[MACE-MPA-0 (machine-learned potential)] Al₄Cu₅In in P4/mmm, tetragonal (remark: doubtful: it relaxed to a cell whose proportions differ from the given one's by over 8%; without LO-TO splitting): highest phonon wavenumber at q = 0 (without LO–TO splitting) = 327 1/cm
[HSE06] Ba3Sc2Cu2O5Se2 in I4/mmm: lowest optical phonon frequency at Γ (imaginary shown as negative) = 48.97 1/cm
[LDA] Li₃PSSe₃ in Cm, monoclinic: calculated E_g (direct) = 2.034 eV
[r²SCAN] Al₆C₆Ca₂Mg in P-31m, trigonal: calculated energy gap = 1.5 eV